Computed values

We ran r2SCAN+SOC on neutral Zn on the Au site (5-fold site) in Au4 Ca3 Zn7 in P-1 (28-atom simulation cell, with respect to the elemental phases) (remark: doubtful: it includes the strain energy of another functional's geometry) and found that its defect formation energy is 1.03 eV.